Simulation summary

1. In3AlP3As [Pmm2]: r²SCAN shear modulus (Hill average) 36.79 GPa, Young's modulus (Hill average) 94.10 GPa, Poisson's ratio (Hill average) 0.279, Vickers hardness (empirical estimate) 5.555 GPa, longitudinal speed of sound in a polycrystal 5.169 km/s
2. Zr2Ru3CoSi2Ge [#38]: PET-OMat-S (machine-learned potential) shear modulus (Hill average) 75.59 GPa, Young's modulus (Hill average) 200.0 GPa, Poisson's ratio (Hill average) 0.323, longitudinal speed of sound in a polycrystal 5.942 km/s, transverse speed of sound in a polycrystal 3.041 km/s, elastic Debye temperature 409.4 K
3. AlS2 [#2]: r2SCAN+D3(BJ) shear modulus (Hill average) 14.70 GPa, Young's modulus (Hill average) 36.50 GPa, Poisson's ratio (Hill average) 0.242
4. Ag6Pd [#148]: GFN1-xTB (tight binding) shear modulus (Hill average) 26.52 GPa, Young's modulus (Hill average) 73.97 GPa, elastic constant C11 157.9 GPa, elastic constant C12 99.40 GPa, elastic constant C13 93.50 GPa, elastic constant C33 163.8 GPa
5. lanthanum fluoride [#176]: GGA-PBEsol shear modulus (Hill average) 22.68 GPa, Young's modulus (Hill average) 59.68 GPa, elastic constant C11 64.56 GPa, elastic constant C12 42.89 GPa, elastic constant C13 36.97 GPa; vs lab value: LaF3 (P-3c1): shear modulus = 46 GPa, Young's modulus = 120 GPa
6. CdHg2ZnTe4 [#82]: GGA-PBEsol shear modulus (Hill average) 16.11 GPa, Young's modulus (Hill average) 43.03 GPa, elastic constant C11 56.36 GPa, elastic constant C12 37.14 GPa, elastic constant C13 37.40 GPa, elastic constant C33 56.87 GPa
7. VRuCrPt [#47]: MACE-MPA-0 (machine-learned potential) shear modulus (Hill average) 110.8 GPa, Young's modulus (Hill average) 281.3 GPa, Poisson's ratio (Hill average) 0.270, longitudinal speed of sound in a polycrystal 5.417 km/s, transverse speed of sound in a polycrystal 3.041 km/s, elastic Debye temperature 419.7 K
8. H2Ca2O3 [#164]: rev-vdW-DF2 shear modulus (Hill average) 15.32 GPa, Young's modulus (Hill average) 41.03 GPa, elastic constant C11 125.1 GPa, elastic constant C12 38.87 GPa, elastic constant C13 7.73 GPa
9. Ti4FePd3 [#123]: SevenNet-0 (machine-learned potential) shear modulus (Hill average) 24.86 GPa, Young's modulus (Hill average) 70.88 GPa, elastic constant C11 171.0 GPa, elastic constant C12 144.6 GPa, elastic constant C13 151.3 GPa, elastic constant C33 199.7 GPa
10. Y2Mn2Ga2Ge [#12]: PET-OMat-S (machine-learned potential) shear modulus (Hill average) 34.34 GPa, Young's modulus (Hill average) 89.44 GPa, Poisson's ratio (Hill average) 0.302, longitudinal speed of sound in a polycrystal 4.472 km/s, transverse speed of sound in a polycrystal 2.381 km/s, elastic Debye temperature 293.9 K
11. Zr2Au2C [#166], in the Ti2Au2C lattice: MACE-MPA-0 (machine-learned potential) shear modulus (Hill average) 57.33 GPa, Young's modulus (Hill average) 161.4 GPa, elastic constant C11 327.3 GPa, elastic constant C12 230.0 GPa, elastic constant C13 282.1 GPa, elastic constant C33 514.6 GPa
12. CoRh4Ni2Cu [#99]: PET-OMat-S (machine-learned potential) shear modulus (Hill average) 89.01 GPa, Young's modulus (Hill average) 229.7 GPa, elastic constant C11 313.6 GPa, elastic constant C12 92.66 GPa, elastic constant C13 149.6 GPa, elastic constant C33 231.8 GPa
13. MgCd5S3Te3 [#156], in the MgHg5S3Te3 lattice: PET-OMAD-S (machine-learned potential) shear modulus (Hill average) 13.09 GPa, Young's modulus (Hill average) 35.64 GPa, elastic constant C11 61.96 GPa, elastic constant C12 35.04 GPa, elastic constant C13 29.39 GPa, elastic constant C33 76.00 GPa
14. Au3InSn3 [#148]: PET-OMat-S (machine-learned potential) shear modulus (Hill average) 4.59 GPa, Young's modulus (Hill average) 13.36 GPa, elastic constant C11 62.72 GPa, elastic constant C12 54.30 GPa, elastic constant C13 37.57 GPa, elastic constant C33 62.05 GPa
15. LiLu2NbO6 [#14]: GGA-PBEsol shear modulus (Hill average) 59.54 GPa, Young's modulus (Hill average) 149.6 GPa, Poisson's ratio (Hill average) 0.256, longitudinal speed of sound in a polycrystal 4.782 km/s, transverse speed of sound in a polycrystal 2.738 km/s
16. BaSb [#189]: GGA-PBEsol shear modulus (Hill average) 14.41 GPa, Young's modulus (Hill average) 37.48 GPa, elastic constant C11 48.57 GPa, elastic constant C12 27.37 GPa, elastic constant C13 21.61 GPa, elastic constant C33 44.19 GPa